[PBE0-D3(BJ)//ωB97X-D3(BJ)] gas-phase dissociative ionization e⁻ + n-C4F9 → n-C3F7 + CF2⁺ + 2 e⁻, parent molecule: nonafluorobutyl radical (remark: not checked against measurements): thermochemical threshold at 0 K = 13.46 eV
[r2SCAN-D4//ωB97X-D3(BJ)] dissociative attachment process e + CHBr → H⁻ + CBr in the gas phase (remark: not checked against measurements; a ground state's spin is unsure): thermochemical threshold at 0 K = 2.74 eV
[B2GP-PLYP-D3(BJ)//ωB97X-D3(BJ)] gas-phase reaction e + HfBr4 → HfBr3 + Br⁺ + 2e (remark: not checked against measurements): thermochemical threshold at 0 K = 16.30 eV
[ωB97M-V//ωB97X-D3(BJ)] gas-phase dissociative ionization e⁻ + GaPhCl2 → GaCl2 + Ph⁺ + 2 e⁻ (remark: not checked against measurements): thermochemical threshold at 0 K = 11.76 eV
[B2GP-PLYP-D3(BJ)//ωB97X-D3(BJ)] F⁻ formation from gaseous SnH3F by electron-induced ion-pair dissociation, leaving SnH3⁺ (remark: not checked against measurements): thermochemical threshold at 0 K = 9.20 eV
[B2GP-PLYP-D3(BJ)//ωB97X-D3(BJ)] the gas-phase dissociative electron attachment e⁻ + GaMe(NMe2)2 → GaMe(NMe2)⁻ + NMe2 (remark: not checked against measurements): thermochemical threshold at 0 K = 2.05 eV
[PBE0-D3(BJ)//ωB97X-D3(BJ)] electron-impact cracking of SiHFClI gas to SiHClI⁺ + F + 2e⁻ (remark: not checked against measurements): thermochemical threshold at 0 K = 13.85 eV
[CCSD(T)//ωB97X-D3(BJ)] gas-phase dissociative electron attachment e⁻ + Si(NHMe) → Si⁻ + NHMe (remark: not checked against measurements): thermochemical threshold at 0 K = 2.75 eV
[CCSD(T)//ωB97X-D3(BJ)] the gas-phase dissociative electron attachment e⁻ + TaCl2(OEt) → TaCl2⁻ + OEt (remark: not checked against measurements; a ground state's spin is unsure; a structure keeps a stray imaginary mode): thermochemical threshold at 0 K = 3.59 eV
[B2GP-PLYP-D3(BJ)//ωB97X-D3(BJ)] the gas-phase dissociative ionization e⁻ + ZrCl2 → ZrCl + Cl⁺ + 2 e⁻ (remark: not checked against measurements; a ground state's spin is unsure): thermochemical threshold at 0 K = 18.33 eV
[B2GP-PLYP-D3(BJ)//ωB97X-D3(BJ)] the gas-phase dissociative ionization e⁻ + ClO2 → ClO⁺ + O + 2 e⁻ (remark: not checked against measurements): thermochemical threshold at 0 K = 13.21 eV
[B2GP-PLYP-D3(BJ)//ωB97X-D3(BJ)] gas-phase dissociative electron attachment e⁻ + GaCp → Ga⁻ + Cp (remark: not checked against measurements; an atom's spin-orbit lowering may be too small): thermochemical threshold at 0 K = 3.56 eV
[PBE0-D3(BJ)//ωB97X-D3(BJ)] EI fragmentation BF(OH)2 + e⁻ → [OH]⁺ + BF(OH) + 2e⁻ (gas phase) (remark: not checked against measurements): thermochemical threshold at 0 K = 19.12 eV
[r2SCAN-D4//ωB97X-D3(BJ)] the gas-phase ion-pair formation e⁻ + HfCl2(NH2) → HfCl2⁺ + NH2⁻ + e⁻ (remark: not checked against measurements): thermochemical threshold at 0 K = 11.46 eV
[PBE0-D3(BJ)//ωB97X-D3(BJ)] dissociative attachment process e + SnOCl2 → O⁻ + SnCl2 in the gas phase (remark: not checked against measurements): thermochemical threshold at 0 K = 0.81 eV
[CCSD(T)//ωB97X-D3(BJ)] gas-phase dissociative electron attachment e⁻ + GaMe(NH2)2 → GaMe(NH2) + NH2⁻ (remark: not checked against measurements): thermochemical threshold at 0 K = 3.22 eV
[B2GP-PLYP-D3(BJ)//ωB97X-D3(BJ)] gas-phase dissociative electron attachment e⁻ + V(OMe)4 → V(OMe)3 + OCH3⁻ (remark: not checked against measurements): thermochemical threshold at 0 K = 2.22 eV
[CCSD(T)//ωB97X-D3(BJ)] the gas-phase dissociative electron attachment e⁻ + SiH3Ph → SiH3⁻ + Ph (remark: not checked against measurements): thermochemical threshold at 0 K = 2.79 eV
[r2SCAN-D4//ωB97X-D3(BJ)] SiClBr⁻ formation by electron attachment to gas-phase SiHClBr with loss of a neutral hydrogen atom (remark: not checked against measurements): thermochemical threshold at 0 K = 0.74 eV
[r2SCAN-D4//ωB97X-D3(BJ)] gas-phase dissociative electron attachment e⁻ + MeNHNH2 → NH2NHCH2⁻ (as loosely held pieces) + H, parent molecule: methylhydrazine (remark: not checked against measurements): thermochemical threshold at 0 K = 2.49 eV
[PBE0-D3(BJ)//ωB97X-D3(BJ)] the gas-phase ion-pair formation e⁻ + IrCl(CO) → Ir(CO)⁺ + Cl⁻ + e⁻ (remark: not checked against measurements): thermochemical threshold at 0 K = 8.55 eV
[r2SCAN-D4//ωB97X-D3(BJ)] dissociative attachment process e + MoO2Cl2(OH2) → O⁻ + MoOCl2(OH2) in the gas phase (remark: not checked against measurements): thermochemical threshold at 0 K = 4.49 eV
[B2GP-PLYP-D3(BJ)//ωB97X-D3(BJ)] the gas-phase ion-pair formation e⁻ + HfCl3I → HfCl2I⁺ + Cl⁻ + e⁻ (remark: not checked against measurements): thermochemical threshold at 0 K = 9.29 eV
[PBE0-D3(BJ)//ωB97X-D3(BJ)] gas-phase dissociative electron attachment e⁻ + GeHMe3 → GeHMe2⁻ + CH3 (remark: not checked against measurements): thermochemical threshold at 0 K = 2.14 eV